{"formula": "Rb4As3", "sg": "Cmcm", "xc": "r2SCAN+rVV10", "electron mass parallel to the a-axis [m0]": 0.47, "electron m* (∥ c) [m0]": 1.8, "me*[010] [m0]": 41}
{"formula": "Nb-Pd-Al compound Nb2PdAl3", "sg": "P6_3/mmc, #194", "xc": "r2SCAN meta-GGA", "ħω_p [eV]": 2.80, "rms Fermi velocity ⟨v_F²⟩^(1/2) [×10⁵ m/s]": 4.45, "ρ0 × λ [×10⁻¹⁶ Ω m²]": 29.8, "minimum plasma energy ħω_p [eV]": 2.10, "ħω_p (max) [eV]": 3.83, "ρλ product along the best axis [×10⁻¹⁶ Ω m²]": 16.9}
{"formula": "RbLaMo2O8 (rubidium lanthanum molybdenum oxide)", "sg": "P4/nnc, #126", "xc": "r2SCAN meta-GGA", "principal EFG component Vzz at the Rb site [×10²¹ V/m²]": 4.45, "EFG asymmetry parameter η at the Rb site": 0.00, "unsigned quadrupole coupling constant (QCC) of Rb [MHz]": 14.4, "highest nuclear quadrupole resonance frequency of rubidium [MHz]": 7.18, "principal EFG component Vzz at the La site [×10²¹ V/m²]": 7.58, "EFG asymmetry parameter η at the La site": 0.00}
{"formula": "C4H6CuN3", "sg": "I-42d, #122", "xc": "r2SCAN + SOC", "SOC-induced valence-band spin splitting [meV]": 0.00, "conduction-band spin splitting [meV]": 0.00}